Simulation summary

Within r2SCAN+rVV10, orthorhombic MgSiO₃ perovskite is found to have a ΔEf of -2.94 eV/atom. Experiment gives it a formation enthalpy of -1445.1 kJ/mol (perovskite (orthorhombic), 298 K). Within r2SCAN meta-GGA, Mg2CdSe3 (space group Cc) is found to have a ΔEf of -1.23 eV/atom. Within MS-B86bl, NaGa₄ (space group I4/mmm, #139) is found to have a ΔEf of -0.17 eV/atom. Zn₂SnSiN₄ (space group I4̄, #82) was studied in PET-OMAD-S (machine-learned potential), where its ΔEf equals -0.48 eV/atom. Within SevenNet-0 (machine-learned potential), Ti₃Al₅ (space group Cmmm, #65) is found to have a ΔEf of -0.47 eV/atom. Sn2PbSi5 (space group Cmm2) was studied in DFT-LDA (remark: doubtful: it includes the strain energy of another functional's geometry), where its ΔEf equals 0.22 eV/atom. Within PET-OMAD-S (machine-learned potential), W₅NbRh₂ (space group P4̄m2, #115) is found to have a ΔEf of 0.01 eV/atom. Na₄Be₄AsP₃ (space group Imm2, #44) was studied in PET-MAD-S 1.6 (machine-learned potential), where its ΔEf equals -0.57 eV/atom. Mg₆PdIn₂ (space group P6̄2m, #189) was studied in MACE-MPA-0 (machine-learned potential), where its ΔEf equals -0.26 eV/atom. Within r2SCAN meta-GGA, WZrS2Se2 (space group P3m1) (remark: doubtful: it includes the strain energy of another functional's geometry) is found to have a ΔEf of -1.04 eV/atom. Within SevenNet-0 (machine-learned potential), Al₇N₄Sb₃ (space group R3m, #160) is found to have a ΔEf of -0.60 eV/atom. Within WC, RhCu2Al (space group I4/mmm) is found to have a ΔEf of -0.33 eV/atom. Ba₃Ca₃SeS₅ (space group Cm, #8) was studied in HSE06 hybrid DFT, where its ΔEf equals -2.24 eV/atom. Within PET-MAD-S 1.6 (machine-learned potential), ZnSiP2 (space group Pna21) is found to have a ΔEf of -0.40 eV/atom. When ZnSiP2 (I-42d) is measured, the formation enthalpy is -123.9 kJ/mol. Within r2SCAN+rVV10+SOC, Au₃Cu (space group Pmm2, #25) is found to have a ΔEf of 0.01 eV/atom. In experiments on Au3Cu (phase not stated), the formation enthalpy is -16.1 kJ/mol (298 K). Ta₂WC₂Si (space group I4mm, #107) was studied in r2SCAN+SOC (remark: doubtful: it includes the strain energy of another functional's geometry), where its ΔEf equals -0.17 eV/atom. Within rVV10, ZrPt₂SSe₅ (space group P3m1, #156) is found to have a ΔEf of -0.68 eV/atom. Mo₂IrNi (space group Pmmm, #47) was studied in TM, where its ΔEf equals -0.13 eV/atom. AgInSiS₄ (space group I4̄, #82) was studied in mBEEF, where its ΔEf equals -0.63 eV/atom. Cd₅Se₂Te₃ (space group R3m, #160) was studied in MACE-MPA-0+D3(BJ) (machine-learned potential), where its ΔEf equals -0.43 eV/atom. ScHOSe (space group P21/m) was studied in DFT (PBEsol), where its ΔEf equals -1.88 eV/atom. ScAlWO₆ (space group P3̄1c, #163) was studied in TPSS (remark: doubtful: it includes the strain energy of another functional's geometry), where its ΔEf equals -2.66 eV/atom. Within HSE06 hybrid DFT, LaMo₂Si₂C (space group P4/mmm, #123) is found to have a ΔEf of -0.53 eV/atom. CaCdSi (space group P4/nmm, #129) was studied in r2SCAN meta-GGA, where its ΔEf equals -0.37 eV/atom.